Calculations on MgMn2S4 in I41/amd with r²SCAN shifted to the HSE06 gap yield a calculated onset above band gap of 0.27 eV, an onset of direct absorption at 10 per μm of 1.48 eV, a direct absorption at 589 nm of 13 per μm and an efficiency of an ideal solar cell 0.5 μm thick by direct absorption of 24.1 %.
Calculations on famatinite Cu3SbS4 with HSE06 with spin–orbit coupling yield an electron mass in the lightest direction of 0.29 m_e, an electron mass in the heaviest direction of 0.39 m_e, an electron density of states mass of 0.38 m_e, an effective density of conduction states at 300 K of 5.9e+18 per cm³, a hole mass of 0.64 m_e and a hole mass in the lightest direction of 0.62 m_e.
With r2SCAN, we obtain for Ca3PdSi3 in Cmcm a states at the Fermi level of 0.29 per eV per atom.
With r²SCAN+U, we obtain for Mn4OF6 in P42/nmc, No. 137 a mean electron effective mass of 0.50 m_e.
With HSE06, we obtain for VFe4Rh in Cmmm, No. 65 a calculated band gap of 0.00 eV.
Calculations on Co6Ge5 in C2/m, No. 12 with r2SCAN yield a states at the Fermi level of 0.43 per eV per atom.
With HSE06, we obtain for RbGdTe4 in P4/nbm, No. 125 a calculated band gap of 0.76 eV.
With r2SCAN, we obtain for LaMg4Ag in P-62m a shear modulus of 20.0 GPa, a Young's modulus of 52.4 GPa, a Poisson ratio of 0.31, a density of 3.90 g/cm³, a hydrostatic bulk modulus of 45.5 GPa and a universal anisotropy index of 1.6.
Calculations on BaSrAu2Sb2 in P-3m1, No. 164 with r²SCAN+rVV10 yield a bulk modulus of 55 GPa.
With r²SCAN+rVV10, we obtain for CeEuP2 in R-3m, No. 166 a unscreened plasma energy of free electrons of 0.71 eV, a least unscreened plasma energy over polarisations of 0.55 eV, a lowest plasmon of 11.32 eV, a sunlight absorbed by an opaque piece of 61 %, a daylight through a 10 nm film of 35 % and a width of hyperbolic range of 0.00 eV.
With r2SCAN, we obtain for BaRuIn2Ga in P4/mmm, No. 123 a formation energy of -0.42 eV/atom.
With r2SCAN, we obtain for CaRh2O6 in P-31m, No. 162 an elastic constant (C11) of 227 GPa, an elastic constant (C12) of 120 GPa, an elastic constant (C13) of 72.3 GPa, an elastic constant (C33) of 105 GPa, an elastic constant (C44) of 47.5 GPa and an elastic constant (C15) of 10.3 GPa.
Calculations on La3Co2O9 in Cc, No. 9 with r²SCAN+U yield a nearest neighbours (Co–O) of 1.71 Å and a nearest neighbours (La–O) of 2.57 Å.
With r2SCAN, we obtain for LaPd4Zn in Cmmm, No. 65 an elastic constant (C11) of 190 GPa, an elastic constant (C12) of 102 GPa, an elastic constant (C13) of 87.5 GPa, an elastic constant (C22) of 197 GPa, an elastic constant (C23) of 88.5 GPa and an elastic constant (C33) of 228 GPa.
With r²SCAN+rVV10, we obtain for RbCuHgSe2 in P2/c, No. 13 a mean Bader charge (Rb) of 0.82 e, a mean Bader charge (Cu) of 0.31 e, a mean Bader charge (Hg) of 0.35 e and a mean Bader charge (Se) of -0.73 e.
Calculations on Ca2CrZrO6 in P21/c, No. 14 with r²SCAN+U yield an other spins edge below the valence band top of 0.81 eV and an other spins edge above the conduction band bottom of 1.38 eV.
Calculations on YMgPt2Ge2 in P-3m1 with r2SCAN yield a resistivity times mean free path along worst axis of 19.3 ×10⁻¹⁶ Ω m².
Calculations on EuPdSbO6 in P-31c, No. 163 with r2SCAN yield a mean Bader charge (Eu) of 2.21 e, a mean Bader charge (Pd) of 1.54 e, a mean Bader charge (Sb) of 3.04 e and a mean Bader charge (O) of -1.13 e.
Calculations on Au3Bi5Sb in P31m with r²SCAN+rVV10 yield a mean Bader charge (Au) of -0.71 e, a mean Bader charge (Bi) of 0.38 e and a mean Bader charge (Sb) of 0.25 e.
With r2SCAN, we obtain for Y3PtAg2 in P-3m1 a mean Bader charge (Y) of 1.65 e, a mean Bader charge (Pt) of -2.33 e and a mean Bader charge (Ag) of -1.31 e.
Calculations on La4Rh3Zn in Pmm2, No. 25 with r2SCAN yield an electrons per atom (filled shells, La 5d) of 2.2, a band centre from the Fermi level (filled shells, La 5d) of -2.03 eV, an electrons per atom (filled shells, La 4f) of 0.2, a band centre from the Fermi level (filled shells, La 4f) of -1.76 eV, an electrons per atom (filled shells, Rh 4d) of 8.4 and a band centre from the Fermi level (filled shells, Rh 4d) of -2.26 eV.
With r2SCAN, we obtain for K2BaHgF6 in P21/c, No. 14 a mean Bader charge (K) of 0.89 e, a mean Bader charge (Ba) of 1.70 e, a mean Bader charge (Hg) of 1.31 e and a mean Bader charge (F) of -0.80 e.
With r²SCAN+U, we obtain for NiScO(BO3) in Pmc21, No. 26 a gap slope with pressure of -6.4 meV/GPa, a calculated gap slope with log volume of 1.04 eV, a calculated least direct gap slope with log volume of 1.03 eV, a log moment slope with log volume of 0.02 and a hydrostatic bulk modulus of 161 GPa.
Calculations on NaHg6F12 in R-3, No. 148 with r2SCAN yield a mean Bader charge (Na) of 0.90 e, a mean Bader charge (Hg) of 1.26 e and a mean Bader charge (F) of -0.70 e.